First-principles data

According to r2SCAN + T-matrix and Boltzmann transport, the Al_C defect in 4H-silicon carbide (4H polytype, C(h) site, q = -1, no phonon-carrier scattering, defect concentration 1×10²⁰ cm⁻³, directionally averaged) (remark: this method missed its lab check on dopants that give free carriers; the defect's scattering is probably a little low) has a lattice contribution to the thermal conductivity at 200 K of 370 W/mK, a lattice contribution to the thermal conductivity at 400 K of 148 W/mK and a lattice contribution to the thermal conductivity at 600 K of 98.0 W/mK. According to PBEsol (partly with r2SCAN force constants) + T-matrix and Boltzmann transport, the Fe_B defect in boron nitride (F-43m) (charge state 0, 5 unpaired spins, defect concentration 1e20 cm⁻³) (remark: the same calculation in r2SCAN missed its lab check; leaves out scattering by the defect's spin or reorientation) has a lattice contribution to the thermal conductivity at 200 K of 549 W/mK, a lattice contribution to the thermal conductivity at 400 K of 312 W/mK and a lattice contribution to the thermal conductivity at 600 K of 263 W/mK. At the r2SCAN + T-matrix and Boltzmann transport level, the Znᵢ defect in cubic diamond (carbon) (neutral defects at 1e20 cm⁻³) (remark: this method missed its lab check) shows a lattice contribution to the thermal conductivity at 200 K of 741 W/mK, a lattice contribution to the thermal conductivity at 400 K of 367 W/mK and a lattice contribution to the thermal conductivity at 600 K of 328 W/mK. At the PBEsol (partly with r2SCAN force constants) + T-matrix and Boltzmann transport level, the La_Si defect in β-silicon nitride (defect charge -1, off-center La resembling an interstitial next to a vacancy, scattering by free carriers excluded, 1e20 defects per cm³, mean over crystal directions) (remark: the same calculation in r2SCAN missed its lab check on dopants that give free carriers; the defect's scattering is probably a little low; this method makes the pure crystal's conductivity far too high) shows a lattice contribution to the thermal conductivity at 200 K of 58.2 W/mK, a lattice contribution to the thermal conductivity at 400 K of 40.2 W/mK and a lattice contribution to the thermal conductivity at 600 K of 31.5 W/mK. At the r2SCAN + T-matrix and Boltzmann transport level, the P_Ga defect in zinc-blende gallium(III) arsenide (q = +2, defect density 1×10²⁰ cm⁻³, without phonon-carrier scattering) (remark: this method missed its lab check on dopants that give free carriers; the defect's scattering is probably a little low) shows a lattice contribution to the thermal conductivity at 200 K of 48.1 W/mK, a lattice contribution to the thermal conductivity at 400 K of 24.5 W/mK and a lattice contribution to the thermal conductivity at 600 K of 16.3 W/mK. At the PBEsol (partly with r2SCAN force constants) + T-matrix and Boltzmann transport level, the Hᵢ defect in wurtzite aluminum nitride (q = -1, defect density 1×10²⁰ cm⁻³, without phonon-carrier scattering, orientational average) (remark: the same calculation in r2SCAN missed its lab check on dopants that give free carriers; the defect's scattering is probably a little low) shows a lattice contribution to the thermal conductivity at 200 K of 414 W/mK, a lattice contribution to the thermal conductivity at 400 K of 168 W/mK and a lattice contribution to the thermal conductivity at 600 K of 106 W/mK. At the HSE06 (partly with r2SCAN force constants) + T-matrix and Boltzmann transport level, Zn on Ga's site in α-Ga2O3 (R-3c) (charge -1, no free-carrier scattering, 1e20 defects/cm³, averaged over directions) (remark: the same calculation in r2SCAN missed its lab check on dopants that give free carriers; the defect's scattering is probably a little low) shows a lattice contribution to the thermal conductivity at 200 K of 24.0 W/mK, a lattice contribution to the thermal conductivity at 400 K of 10.4 W/mK and a lattice contribution to the thermal conductivity at 600 K of 6.82 W/mK. According to PBEsol (partly with r2SCAN force constants) + T-matrix and Boltzmann transport, the N_Si defect in c-silicon (charge state 0, 1 unpaired spin, N displaced from the lattice site, defect density 1e20 cm⁻³) (remark: the same calculation in r2SCAN missed its lab check; leaves out scattering by the defect's spin or reorientation; from a small supercell, whose images affect the defect strongly; sensitive to a small gap between the defect's levels) has a lattice contribution to the thermal conductivity at 200 K of 101 W/mK, a lattice contribution to the thermal conductivity at 400 K of 53.0 W/mK and a lattice contribution to the thermal conductivity at 600 K of 36.9 W/mK.